Simulation summary

With r2SCAN+rVV10, we obtain for an adsorbed 2-atom Re cluster on hydroxylated monoclinic-phase HfO2(-111) carrying 2.3 terminal and 2.3 bridging OH per nm² (lowest-energy isomer located, incl. any surface reaction) (remark: this method missed its lab check; it reacts with the surface, and a lower structure may well be missing) a ΔE per atom relative to bulk metal of 4.18 eV and an Eb/n relative to isolated gas-phase atoms (positive = bound) of 3.78 eV.
Calculations on a 6-atom Co cluster on the bare α-MoO3(010) surface (most stable cluster geometry obtained, surface reaction not included) with GGA-PBEsol (remark: the same calculation in r2SCAN+rVV10 missed its lab check; may include a change of the surface itself; an atom lies within the surface) yield a ΔE per atom relative to bulk metal of 1.26 eV, an Eb/n relative to isolated gas-phase atoms (positive = bound) of 4.56 eV, a splitting energy into 4-atom + 2-atom adsorbed clusters of -0.65 eV and a splitting energy into 3-atom + 3-atom adsorbed clusters of -0.45 eV.
With r2SCAN+rVV10, we obtain for Co2 cluster adsorbed on clean AlN(10-10) (most stable cluster geometry obtained, surface reaction not included) (remark: this method missed its lab check; the reference is hcp Co, though this method puts fcc lower) a ΔE per atom relative to bulk metal of 1.66 eV.
With GGA-PBEsol, we obtain for an adsorbed Al_4 cluster on the clean (001) surface of C54-type TiSi2 (most stable cluster geometry obtained, surface reaction not included) (remark: the same calculation in r2SCAN+rVV10 missed its lab check; the thin slab distorts; the surface is metastable, as it has a lower form) a ΔE per atom relative to bulk metal of -0.02 eV, an Eb/n relative to isolated gas-phase atoms (positive = bound) of 3.83 eV and a splitting energy into 2-atom + 2-atom adsorbed clusters of 0.40 eV.
Calculations on the Pd_4 cluster on α-cristobalite SiO2(101) (2.4 OSiMe3/nm², 2.4 OH/nm²) (most stable cluster geometry obtained, surface reaction not included) with GGA-PBEsol (remark: the same calculation in r2SCAN+rVV10 missed its lab check; may include a change of the surface itself; an atom lies within the surface) yield a ΔE per atom relative to bulk metal of 2.03 eV and an Eb/n relative to isolated gas-phase atoms (positive = bound) of 2.41 eV.
Calculations on a 4-atom Co cluster on the bare m-ZrO2(-111) surface (most stable cluster geometry obtained, surface reaction not included) with rev-vdW-DF2 (remark: the same calculation in r2SCAN+rVV10 missed its lab check) yield a ΔE per atom relative to bulk metal of 1.90 eV, an Eb/n relative to isolated gas-phase atoms (positive = bound) of 3.27 eV and a splitting energy into 2-atom + 2-atom adsorbed clusters of 2.20 eV.